Simulation summary

Compound & Symmetry & Case & Theory & Largest atomic spin magnetic moment [μ_B] & Median optical transition energy [eV] \\
\hline
rhombohedral IrLa$_6$O$_{12}$ & R$\bar{3}$, No. 148 & under biaxial strain of +3% in the (0001) plane & HSE06 & 1.747 & 8.255 \\